First-principles data

W₂MoSi₆ (#21), (001) face, d_slab = 6.6 Å by r2SCAN (remark: doubtful: it includes the strain energy of another functional's geometry) => surface energy 2.2 J/m²
Ag₃Al₄ (#12) by PBEsol => lattice constant a 12.33 Å, lattice constant b 2.966 Å, lattice constant c 6.682 Å, density 6.317 g/cm³, mean distance to the nearest neighbour 2.729 Å, β of the conventional cell 111.8 °
R8 germanium, substitutional silicon impurity (site 1 of 2), substituted fraction x = 1/32 by PW91 => density of states within about 0.4 eV of the Fermi level 0.158 states/eV per atom
Na₄ZrCO₆ (#5) by PBE => volume 15 Å³ per atom
tetragonal platinous sulfide, (101) face, d_slab = 9.0 Å by r2SCAN => surface energy 0.9 J/m²
GaAlAsSb (R3m), (11-20) surface, 12.6 Å film by PBEsol+D3(BJ) (remark: doubtful: it includes the strain energy of another functional's geometry) => surface energy 0.8 J/m²
SnGe4 (Imm2) by PBEsol => energy of formation 0.0 eV per atom
TiMoSe₄, 2D sheet by MS2 => density of states within about 0.4 eV of the Fermi level 0.522 states/eV per atom
TaNb₃N₄ (#44), (100) face, d_slab = 5.9 Å by PBE (remark: doubtful: it includes the strain energy of another functional's geometry) => surface energy 2.6 J/m²
Al4AsP3 (P-43m) by PBE => static permittivity 11
In₂SeS (#160), 2D sheet, 1 layer thick by r2SCAN+D3(BJ) => cleavage energy 0.3 J/m²
ZnSnAs₂ (zinc tin diarsenide) (#115), indium incorporated on the zinc sublattice, substituted fraction x = 1/8 by PBE+D3(BJ) (remark: doubtful: it includes the strain energy of another functional's geometry) => substitution energy 0.4 eV
SrCaO₂ (#166), nitrogen incorporated on the oxygen sublattice, substituted fraction x = 1/14 by SevenNet-l3i5 (machine-learned potential) => substitution energy 5.4 eV
Bi₄InSbTe₉ (#8), 2D sheet, 2 ML by vdW-DF-cx (remark: doubtful) => ionization potential 5.1 eV
Cd5S2SeTe2 (R3m) by PBEsol => bulk modulus 49 GPa
Mo₃WSe₂Te₆ (#25) by PBE (remark: doubtful: it includes the strain energy of another functional's geometry) => energy of formation -0.2 eV per atom